HISS gives Al5Cu4Rh [C2/m, monoclinic] (+1.5% isotropic strain within the (010) plane) a density of states within about 0.2 eV of the Fermi level of 0.221 states/eV per atom, an energy relative to the unstrained cell of 5.026 meV/atom and a mean in-plane stress, positive in tension of 3.754 GPa.
DFT (r2SCAN) gives GePPt5 [P4/mmm, tetragonal] (using the Pt5SnP cell parameters) a density of states within about 0.2 eV of the Fermi level of 0.435 states/eV per atom.
DFT (PBEsol) gives Ag6CdGe [P4/mmm, tetragonal] a density of states within about 0.2 eV of the Fermi level of 0.285 states/eV per atom.
mBEEF gives Pd6TiY [Pmm2, orthorhombic] a density of states within about 0.2 eV of the Fermi level of 0.373 states/eV per atom.
r2SCAN-L gives Ni2AgIn2 [P3m1] a density of states within about 0.2 eV of the Fermi level of 0.584 states/eV per atom.
DFT (r2SCAN) gives InAl3N3As [Cm] (on the lattice of InAl3N3P) a density of states within about 0.2 eV of the Fermi level of 0.098 states/eV per atom.
BEEF-vdW predicts that Au2CuMg3Y3 [P-62m, hexagonal] has a density of states within about 0.2 eV of the Fermi level of 0.773 states/eV per atom.
MS-PBEl predicts that CuGa2LaPt4 [C2/m, monoclinic] (+1.5% isotropic strain within the (001) plane) has a density of states within about 0.2 eV of the Fermi level of 0.440 states/eV per atom.
DFT (r2SCAN) gives FeMoTi6 [I4/mmm, tetragonal] a density of states within about 0.2 eV of the Fermi level of 1.206 states/eV per atom.
DFT (r2SCAN) predicts that InNb7 [Cmmm, orthorhombic] (at 3 GPa) has a density of states within about 0.2 eV of the Fermi level of 0.757 states/eV per atom.
SCAN gives C2GaSnV4 [P-6m2, hexagonal] a density of states within about 0.2 eV of the Fermi level of 0.607 states/eV per atom.
DFT (r2SCAN) predicts that MnNiPd [C2/m, monoclinic] (at 7.5 GPa) has a density of states within about 0.2 eV of the Fermi level of 0.494 states/eV per atom, a spin polarisation near the Fermi level of -44.71 % and a largest spin moment on one atom of 3.849 μB.
optB88-vdW predicts that MnFe4 [C2/m] (+3.6% biaxial strain in the (001) plane) has a density of states within about 0.2 eV of the Fermi level of 0.972 states/eV per atom, a spin polarisation near the Fermi level of 36.08 % and a largest spin moment on one atom of 2.227 μB.
LAK predicts that In5MnYb [P4/mmm, tetragonal] (remark: 4f moments left out) has a density of states within about 0.2 eV of the Fermi level of 0.392 states/eV per atom and a largest spin moment on one atom of 4.007 μB.
DFT (LDA) gives ZrCu2Sn [P63/mmc] a density of states within about 0.2 eV of the Fermi level of 0.254 states/eV per atom.
N12 gives beta-tungsten monoboride [Cmcm, orthorhombic] a density of states within about 0.2 eV of the Fermi level of 0.407 states/eV per atom and a mean Fermi velocity of 6.441 10⁵ m/s.
hybrid DFT (HSE06) gives BMg2Pt4 [Cmmm, orthorhombic] (-1% isotropic strain within the (001) plane) (remark: doubtful: differences from other cells or methods may come from unequal k-meshes, smearings or other settings) a density of states within about 0.2 eV of the Fermi level of 0.223 states/eV per atom.
DFT (r2SCAN) gives HfSnW2 [P21/m, monoclinic] a density of states within about 0.2 eV of the Fermi level of 0.494 states/eV per atom.
TM gives Cl6CuMnRb2 [P-3m1, trigonal] a density of states within about 0.2 eV of the Fermi level of 0.780 states/eV per atom, a spin polarisation near the Fermi level of -11.04 % and a largest spin moment on one atom of 4.188 μB.
DFT (LDA) predicts that GaGeNb6 [Pm-3, cubic] has a density of states within about 0.2 eV of the Fermi level of 1.431 states/eV per atom.
hybrid DFT (HSE06) predicts that Ir3MnPd [Imm2, orthorhombic] (using the MnCo3Pd cell parameters) (remark: doubtful: it relaxed to a cell whose proportions differ from the given one's by over 8%) has a density of states within about 0.2 eV of the Fermi level of 0.819 states/eV per atom.
MS1 predicts that TaTi2SiC4 [P3m1] has a density of states within about 0.2 eV of the Fermi level of 0.326 states/eV per atom.
DFT (r2SCAN) gives Ta4Ni [I4/m] a density of states within about 0.2 eV of the Fermi level of 1.038 states/eV per atom.
rSCAN gives CuPd [R-3m, rhombohedral] (at 3 GPa) a density of states within about 0.2 eV of the Fermi level of 0.437 states/eV per atom and a mean Fermi velocity of 6.662 10⁵ m/s.
DFT (PBEsol) gives CPb2Si [R3m, rhombohedral] (at 1.5 GPa) a density of states within about 0.2 eV of the Fermi level of 0.304 states/eV per atom.
DFT (LDA) gives Nb (niobium metal) [Cccm, orthorhombic] a density of states within about 0.2 eV of the Fermi level of 1.068 states/eV per atom.
DFT (r2SCAN) gives Cu8Pd [I4/mmm, tetragonal] (+2.4% axial strain in the [001] direction) (remark: doubtful: the k-mesh, or the interpolation on it, may be too coarse) a density of states within about 0.2 eV of the Fermi level of 0.270 states/eV per atom.
DFT (PBEsol) gives AlBiS2 [P2/c, monoclinic] a density of states within about 0.2 eV of the Fermi level of 0.124 states/eV per atom.
DFT (r2SCAN) gives BCCr4 [I422, tetragonal] (ε_biax = +1.6% in the (001) plane, all other strains zero) a density of states within about 0.2 eV of the Fermi level of 0.803 states/eV per atom and a mean in-plane stress, positive in tension of 11.69 GPa.
DFT (PBEsol) predicts that PtNiCu3Al5 [P4mm] has a density of states within about 0.2 eV of the Fermi level of 0.228 states/eV per atom, an elastic constant C11 of 181.1 GPa, an elastic constant C12 of 118.1 GPa, an elastic constant C13 of 146.8 GPa and an elastic constant C44 of 104.6 GPa.
DFT (PBEsol) predicts that AgBiNi3Sb2 [Cm, monoclinic] has a density of states within about 0.2 eV of the Fermi level of 0.452 states/eV per atom.
revTPSS gives CdGeN2 [R-3m] a density of states within about 0.2 eV of the Fermi level of 0.173 states/eV per atom and a mean Fermi velocity of 2.588 10⁵ m/s.